First-principles data

PET-OMAD-S (machine-learned potential) run on Zn3Be2S3Se2 in R3m, #160, -0.75% (0001) biaxial strain finished: energy relative to the unstrained cell = 1.003 meV/atom, mean in-plane stress, positive in tension = -1.187 GPa
PBEsol run on HfSiCSn in P3m1 finished: energy of formation = 0.49 eV per atom
PBE+U run on FeGd2B4 in Ibam, #72 finished: calculated gap between filled and empty bands at the mesh's k-points, which can be wider than the band gap (0 if under 0.1 eV) = 0.00 eV
PBE run on TaV3O8 in Cmmm finished: density = 6.048 g/cm³, mean distance to the nearest neighbour = 1.957 Å, lattice constant a = 6.552 Å, lattice constant b = 6.590 Å, lattice constant c = 5.873 Å, mean distance from the V site to its 6 nearest neighbours = 1.961 Å